First-principles data

[a fit to the RPA's screening (on r2SCAN's bands)] VBO4 (space group I-4): inverse screening length = 1.25 Å⁻¹
[a fit to the RPA's screening (on r2SCAN's bands)] Mg2Al2Se4S (space group P-3m1): inverse screening length = 1.21 Å⁻¹
[a fit to the RPA's screening (on r2SCAN's bands)] cadmium zinc telluride Cd2ZnTe3 (space group Imm2): inverse screening length = 1.13 Å⁻¹
[a fit to the RPA's screening (on r2SCAN's bands)] Bi4O9B2 (space group P2_1/c): inverse screening length = 1.32 Å⁻¹
[a fit to the RPA's screening (on r2SCAN's bands)] SnCdAsP (space group Cc): inverse screening length = 1.17 Å⁻¹
[a fit to the RPA's screening (on r2SCAN's bands)] magnesium aluminum selenide MgAl2Se4 (space group R-3m): inverse screening length = 1.21 Å⁻¹
[a fit to the RPA's screening (on r2SCAN's bands)] Li2BeSiO4 (space group C2221): inverse screening length = 1.45 Å⁻¹
[a fit to the RPA's screening (on r2SCAN's bands)] strontium hafnium oxide Sr2Hf7O16 (space group R-3): inverse screening length = 1.45 Å⁻¹